We ran r²SCAN on a strontium metaniobate(101̄) slab (C2/m) (top layer O, then O and Nb) and found that its specific surface energy is 0.6 J m-2.

When a samarium-on-lutetium substitution (SmLu) in Fr₃Lu(PO₄)₂ (P3̄m1) (growth conditions most conducive to defect formation) is calculated with r2SCAN with HSE06 band edges (remark: Its formation energy is below zero at every Fermi level, so either the crystal takes up this defect in bulk, or a competing phase that would limit it isn't listed), the defect formation enthalpy with the Fermi energy at midgap is -0.16 eV.

When interstitial beryllium diffusion in β-gallium(III) oxide (doubly positive) is calculated with CCSD(T) embedded in RPA+ (remark: this method missed its lab check), the migration energy along the [0 1 0] direction is 0.85 eV.

When terbium at the palladium position in PdZnF6 (R-3) is calculated with r2SCAN with HSE06 band edges (remark: further charges may be stable), the PL FWHM (300 K, electron capture, initial charge 0) is 0.62 eV.

When a fluorine-on-oxygen substitution (FO) in θ-aluminum oxide (Wyckoff position 4i (0.16, 0, 0.61), at the chemical potential limit that most favours the defect) is calculated with r2SCAN with HSE06 band edges (remark: further charges may be stable), the formation energy in the +1 charge state with the Fermi level at the valence band maximum is -3.55 eV and the formation energy in the -1 charge state with the Fermi level at the valence band maximum is 8.71 eV.

When a RhSn₂(100) slab (I4/mcm) (top layer Sn, then Rh) is calculated with r²SCAN, the work function φ is 4.4 eV.

We ran HSE on a CdZnSn₂As₄(001) slab (I4̄) (top layer half a layer of As, then CdSn, from the bulk band edges) and found that its ionization potential is 5.2 eV.

We ran r2SCAN+U on a Mn₂FeWO₆(001) slab (P1) (top layer Mn, then 3 O, from the bulk band edges) and found that its E_vac − E_CBM is 4.2 eV.

When an arsenic-on-antimony substitution (AsSb) in half-Heusler ScNiSb (growth conditions most conducive to defect formation) is calculated with r2SCAN with HSE06 band edges, the formation energy in the 0 charge state with the Fermi level at the valence band maximum is 0.22 eV.

When a Ruddlesden-Popper Ba₄Zr₃S₁₀(100) slab (I4/mmm) (top layer Ba₄Zr₃S₁₀, then Ba₄Zr₃S₁₀, from the bulk band edges) is calculated with r2SCAN+rVV10, the E_vac − E_CBM is 4.0 eV.

We ran DD-RSH-CAM on a gallium-on-carbon substitution (GaC) in Si₂(CN₂)N₂ (Aea2) and found that its trap level Et − Ev (-1/0) is 2.75 eV and its trap depth Ec − Et (-1/0) is 4.72 eV.

When Te on Sb's site in CoSbS3 (Pnma) is calculated with HSE (remark: further charges may be stable), the trap level Et − Ev (-1/+1) is 0.68 eV and the trap depth Ec − Et (-1/+1) is 0.38 eV.